Calculated properties

Crystal & Case & Method & Remark & Energy required for removal at the least strongly held site found, any ligands being taken from the surface [eV] \\
\hline
rearranged configuration of a-Si₃N₄ with surface NH₂ and NH after HF adsorption at 6.9 molecules/nm² & removal of one surface atom as SiF4(g), simulation cell with a 1.16 nm² cross-section parallel to the surface & RPBE//r²SCAN+rVV10 & not checked against measurements; a rebuilt layer, which a real surface needn't reach; an upper bound; one patch of a glass that a learned potential made & 3.46 \\
HBr/InP(110) (2.0 molecules nm⁻² adsorbed on the clean surface) & removal of one surface atom as InBr(g), simulation cell with a 1.47 nm² cross-section parallel to the surface & HSE06//r²SCAN+rVV10 & not checked against measurements; an upper bound & 2.66 \\
Br/Cu(100) with 11.8 Br atoms nm⁻² adsorbed on the originally clean surface & removal of one surface atom as CuBr2(g), simulation cell with a 1.01 nm² cross-section parallel to the surface & r²SCAN+rVV10 & not checked against measurements; a rebuilt layer, which a real surface needn't reach; an upper bound & 1.98 \\
amorphous SiO₂ with F (rearranged, 4.1 HF adsorbed per nm²) & removal of one surface atom as H2O(g), simulation cell with a 1.45 nm² cross-section parallel to the surface & rev-vdW-DF2//r²SCAN+rVV10 & not checked against measurements; a rebuilt layer, which a real surface needn't reach; an upper bound; one patch of a glass that a learned potential made & 0.61 \\
reconstruction of the F-bearing fluorinated (1̄11) facet of m-ZrO₂, with 1.5 O removed per nm² and 2 F put in place of each & removal of one surface atom as ZrF4(g), simulation cell with a 1.33 nm² cross-section parallel to the surface & RPBE//r²SCAN+rVV10 & not checked against measurements; a rebuilt layer, which a real surface needn't reach; an upper bound & 0.38 \\
Cl/W(110) with 10.6 Cl atoms nm⁻² adsorbed on the originally clean surface & removal of one surface atom as WCl4(g), simulation cell with a 0.85 nm² cross-section parallel to the surface & rev-vdW-DF2//r²SCAN+rVV10 & not checked against measurements; an upper bound & 6.40 \\
O/Al(111) with 21.8 O atoms nm⁻² adsorbed on the originally clean surface & removal of one surface atom as AlO(g), simulation cell with a 0.83 nm² cross-section parallel to the surface & r²SCAN+rVV10 & not checked against measurements; a rebuilt layer, which a real surface needn't reach; an upper bound & 8.75 \\
initially bare wurtzite ZnO(101̄0) with 1.5 × 10¹⁴ O cm⁻² each replaced by 2 Br & removal of one surface atom as ZnBr2(g), simulation cell with a 1.34 nm² cross-section parallel to the surface & HSE06//r²SCAN+rVV10 & not checked against measurements; an upper bound & 2.86 \\
Br/Ag(100) with 18.1 Br atoms nm⁻² adsorbed on the originally clean surface & removal of one surface atom as AgBr(g), simulation cell with a 1.33 nm² cross-section parallel to the surface & rev-vdW-DF2//r²SCAN+rVV10 & not checked against measurements; a rebuilt layer, which a real surface needn't reach; an upper bound & 2.58 \\
Si(100)-p(2×2) + 5.1 HCl/nm², adsorbed on the bare buckled-dimer surface & removal of one surface atom as SiCl2(g), simulation cell with a 1.18 nm² cross-section parallel to the surface & HSE06//r²SCAN+rVV10 & not checked against measurements; a rebuilt layer, which a real surface needn't reach; an upper bound & 3.08 \\
H-capped Si₀.₅Ge₀.₅(100)-(2×1) (one H per dimer atom) after uptake of 4.9 HCl per nm² & removal of one surface atom as GeH2(g), simulation cell with a 1.23 nm² cross-section parallel to the surface & rev-vdW-DF2//r²SCAN+rVV10 & not checked against measurements; a rebuilt layer, which a real surface needn't reach; an upper bound; one random arrangement of the alloy & 3.11 \\
fluorinated α-Al₂O₃ (0001) surface with 15.3 bridging F/nm², after uptake of 1.5 HF/nm² & removal of one surface atom as H2O(g), simulation cell with a 1.37 nm² cross-section parallel to the surface & r²SCAN+rVV10 & not checked against measurements; a rebuilt layer, which a real surface needn't reach; an upper bound & 0.98 \\
initially clean TiN(100) with 2.8 nm⁻² of N replaced, each by 3 Cl & removal of one surface atom as TiCl4(g), simulation cell with a 0.71 nm² cross-section parallel to the surface & r²SCAN+rVV10 & not checked against measurements; a rebuilt layer, which a real surface needn't reach; an upper bound & 3.45 \\
initially clean GaAs(110) after adsorption of 5.9 Cl atoms per nm² & removal of one surface atom as AsCl3(g), simulation cell with a 1.35 nm² cross-section parallel to the surface & r²SCAN+rVV10 & not checked against measurements; a rebuilt layer, which a real surface needn't reach; an upper bound & 5.55 \\
initially clean amorphous InGaZnO₄ after adsorption of 1.7 HCl/nm² & removal of one surface atom as H2O(g), simulation cell with a 1.16 nm² cross-section parallel to the surface & r²SCAN+rVV10 & not checked against measurements; a rebuilt layer, which a real surface needn't reach; an upper bound; one patch of a glass that a learned potential made & 2.39 \\
initially clean Ge(100)-p(2×2) with buckled dimers after adsorption of 15.6 F atoms per nm² & removal of one surface atom as GeF3(g), simulation cell with a 1.28 nm² cross-section parallel to the surface & rev-vdW-DF2//r²SCAN+rVV10 & not checked against measurements; a rebuilt layer, which a real surface needn't reach; an upper bound & 2.41 \\